Computed values

When Ir2ZnAl in P42/mmc is calculated with GAM, the relative energy vs. Fm-3m ordering is 4.650 meV per atom.

When Pd2AuTl in P42/mmc is calculated with LDA (remark: doubtful: it includes the strain energy of another functional's geometry), the relative energy vs. Fm-3m ordering is 32.40 meV per atom.

We ran LDA on Ti2MnFe in P4/mmm (P4/mmm order with 33% unlike pairs) (remark: doubtful) and found that its relative energy vs. Fm-3m ordering is 0.058 meV per atom.

When PtNiAl2 in P4/mmm (P4/mmm order with 67% unlike pairs) is calculated with r²SCAN (remark: doubtful), the relative energy vs. Fm-3m ordering is 38.70 meV per atom.

When LiBa2PtO6 in P4/mmm, #123 (P4/mmm order with 67% unlike pairs) is calculated with PET-OMAD-S (machine-learned potential), the relative energy vs. Fm-3m ordering is 168.5 meV per atom.

When Sr2TiRuO6 in P4/mmm, #123 (P4/mmm order with 33% unlike pairs) is calculated with PET-OMat-S (machine-learned potential), the relative energy vs. Fm-3m ordering is 23.73 meV per atom.

When Ba2ScBiO6 in P4/mmm, #123 (P4/mmm order with 67% unlike pairs) is calculated with r2SCAN0 (remark: doubtful: it includes the strain energy of another functional's geometry), the relative energy vs. Fm-3m ordering is 35.20 meV per atom.

When ZrPt2In in Pm-3m is calculated with r2SCAN+SOC (remark: doubtful: it includes the strain energy of another functional's geometry), the relative energy vs. Fm-3m ordering is 45.46 meV per atom.

We ran WC on Rh2AgGe in Pm-3m, #221 (remark: doubtful: it includes the strain energy of another functional's geometry) and found that its relative energy vs. Fm-3m ordering is -35.74 meV per atom.

When Ba2MgWO6 (barium magnesium tungstate) in P4/mmm, #123 (P4/mmm order with 67% unlike pairs) is calculated with LDA (remark: doubtful: it includes the strain energy of another functional's geometry), the relative energy vs. Fm-3m ordering is 98.28 meV per atom.

When ordered PbHf0.5Ti0.5O3 in P4/mmm, #123 (P4/mmm order with 33% unlike pairs) is calculated with GGA-PBEsol, the relative energy vs. Fm-3m ordering is 15.64 meV per atom.

When Ba2MgMoO6 in P4/mmm (P4/mmm order with 67% unlike pairs) is calculated with r²SCAN, the relative energy vs. Fm-3m ordering is 84.54 meV per atom.